With G0W0@ωB97X-D3(BJ)//ωB97X-D3(BJ), we obtain for gaseous HfH4 (name: hafnium tetrahydride) (remark: not checked against measurements) an EB of occupied level 1 (numbered from the HOMO, degenerate levels grouped) of 11.2 eV and an EB of occupied level 2 (numbered from the HOMO, degenerate levels grouped) of 12.7 eV.
With r2SCAN, we obtain for an H atom (of a hydroxyl; nearest O at 1.000 and 1.67 Å; its O has Ga at 1.90 Å (which has 4 O), Zn at 2.00 Å (5 O)) at interstitial H (charge +1; as a hydroxyl; nearest metals Ga at 2.2 Å, Ga at 2.4 Å, Zn at 2.5 Å, In at 3.0 Å and In at 3.0 Å) in amorphous oxide with a metal composition of In:Ga:Zn = 3:2:1 (remark: such values missed their lab check, which had only other elements; a learned potential made the glass) a ²H C_Q of 0.191 MHz and a quadrupolar asymmetry of 0.15.